Formula  Space group  System  Method  Remark  Result  measured
CdCu4S4Se4Si2Zn  P1, No. 1  -  PET-MAD-S 1.6+D3(BJ) (machine-learned potential)  -  shear sound speed (polycrystalline) 2.381 km/s; elastic-constant Debye temperature T_D 294.5 K  -
Sc4TiIr5  P4/mmm  -  PET-OMAD-S (machine-learned potential)  -  bulk modulus B 172 GPa  -
MoS5Te3W3  Pm, No. 6  Cl substituting for S (site 4 of 5), 1 in every 10 substituted  MACE-MPA-0+D3(BJ) (machine-learned potential)  -  ΔE_sub 0.49 eV  -
GaIn2Mg7  P3m1, No. 156  neutral Mg-site vacancy (next to 3 Ga, 3 In and 8 Mg), 40-atom host supercell, chemical potentials taken from the elemental phases  DFT-PBEsol  -  E_f 0.00 eV  -
tetragonal perovskite barium titanate  -  Sr substituting for Ba, 1 in every 8 substituted  GW (G₀W₀@PBEsol)  -  computed widest DOS gap near the Fermi level E_F 3.565 eV; computed ε(lowest unoccupied) − ε(highest occupied) 3.565 eV  undoped BaTiO3 (perovskite, P4mm): band gap = 3.3 eV (approximate)
AlIn5P4Sb2  P3m1, No. 156  S substituting for Sb (site 1 of 2), 1 in every 6 substituted  PET-OMat-S+D3(BJ) (machine-learned potential)  -  ΔE_sub -1.30 eV  -
titanium monoxide (TiO)  P-62m, No. 189  -  DFT-r2SCAN  -  near-Fermi-level density of states (DOS, window half-width ≈ 0.4 eV) 0.168 states/eV per atom  -
AuCu2Pd2  -  thin (001)-oriented layer, t_film ≈ 9 Å, surface ∥ parent {110}_tet  DFT-PBEsol  -  lattice parameter a 3.874 Å; b 8.298 Å; average nearest-neighbour interatomic distance 2.551 Å; vertical distance between the top and bottom atoms 7.410 Å  -
CoCuMnNi  Pmmm, No. 47  -  DFT-r2SCAN  doubtful  mixing enthalpy with respect to P4/mmm MnCo2Ni and P4/mmm MnCu2Ni 14.88 meV per atom  -
Bi2PtSr6  P-62m, No. 189  -  PET-OMat-S (machine-learned potential)  -  Voigt–Reuss–Hill shear modulus 14.79 GPa; modulus of elasticity (Hill average) 37.62 GPa; elastic constant C11 45.64 GPa; elastic constant C12 18.77 GPa; elastic constant C13 18.08 GPa; elastic constant C33 46.02 GPa  -
Se2Te  -  Bi substituting for Te in a sheet, 1 in every 12 substituted  DFT-r2SCAN  doubtful: the cells may differ in a second way, such as a distortion that only some of them made, so their differences needn't come from the stated change  E_vac − E_VBM 5.51 eV  -
Cu2Zn3(0 1 0) slab  Fdd2, No. 43  9.2 Å thick layer  HSEsol  -  workfunction 4.41 eV  -
Al6As3PSb2  Pm, No. 6  -  DFT-r2SCAN  -  computed widest DOS gap near the Fermi level E_F 1.149 eV; computed ε(lowest unoccupied) − ε(highest occupied) 1.149 eV  -
PTe2Y3(10-10) slab  P-3m1, No. 164  3.6 Å thick layer  DFT-r2SCAN  -  workfunction 4.07 eV  -
Ag2CaGaS4  I-42m, No. 121  -  DFT-HSE06  -  near-Fermi-level density of states (DOS, window half-width ≈ 0.4 eV) 0.194 states/eV per atom  -
AuCa6Sb2  P-62m, No. 189  -  PET-OMat-S (machine-learned potential)  -  lowest Γ-point phonon frequency excluding acoustic modes (imaginary reported as negative) 61.26 1/cm  -
Al2Mg2S2Se3  -  neutral Al on the Mg site in a sheet, periodic cell with 36 atoms  DFT-HSE06  doubtful  total magnetic moment per cell 0.500 μB; maximum local spin moment 0.024 μB  -
InPdSr  Pnma, No. 62  Cd substituting for Pd, 1 in every 8 substituted  DFT-r2SCAN  -  lattice parameter a 7.665 Å; b 4.629 Å; length of lattice vector c 8.594 Å; average nearest-neighbor distance at the 9-coordinate dopant site 3.182 Å; ΔV/V (per-atom volumes) 2.025 %  -
MgPt2Zr  Cmcm, No. 63  -  DFT-r2SCAN  -  cell volume per atom 17.8 Å3/atom  -
CN2Nb3  P-6m2, No. 187  neutral C-site vacancy, 48-atom host supercell, chemical potentials taken from the elemental phases  r2SCAN+SOC  doubtful: it includes the strain energy of another functional's geometry  E_f 1.91 eV  -
Ba4CaGe4Mg3  Pm, No. 6  -  PET-OMAD-S (machine-learned potential)  -  bulk modulus B 33 GPa  -
Se2Y3  P-3m1, No. 164  S substituting for Se, 1 in every 14 substituted  DFT-PBEsol  -  near-Fermi-level density of states (DOS, window half-width ≈ 0.4 eV) 0.721 states/eV per atom  -
InNi6V  P4/mmm, No. 123  neutral In-site vacancy, 32-atom host supercell, chemical potentials taken from the elemental phases  DFT-r2SCAN  -  E_f 2.46 eV  -
B11 AgTi  -  Ta substituting for Ti, 1 in every 16 substituted  PBEsol+DMFT  -  maximum long-time d-shell magnetic moment in the paramagnetic phase 0.119 μB; instantaneous d-shell moment (maximum over sites) 1.672 μB  -